First-principles data

Formula  Symmetry  Case  Functional  Result
Zr3Si3N8  #146  -  PBE  calculated minimum direct energy gap 2.443 eV
TiSi3O8  P3m1  -  HSE06  calculated band gap 6.05 eV
Bi3Fe2NiO9  #12  -  PBE+U  calculated Eg sampled on the k-grid (possibly larger than the full-zone gap, set to 0 when less than 0.1 eV) 0.00 eV
LaYCo4P4  #12  FM state  LDA (VWN)  net magnetic moment μ 0.26 μB per atom